Ga on Hf's site in HfZrO4 [P21] (an ordered alloy) was studied in DD-RSH-CAM (remark: this charge state isn't settled), where its nearest-neighbour Ga–O distance, charge state +1 equals 1.86 angstrom, its Ga dopant offset from the lattice site at q = +1 equals 0.40 angstrom, its nearest-neighbour Ga–O distance, charge state -1 equals 1.94 angstrom, its Ga dopant offset from the lattice site at q = -1 equals 0.21 angstrom, its nearest-neighbour Ga–O distance, charge state -3 equals 2.13 angstrom and its Ga dopant offset from the lattice site at q = -3 equals 0.17 angstrom.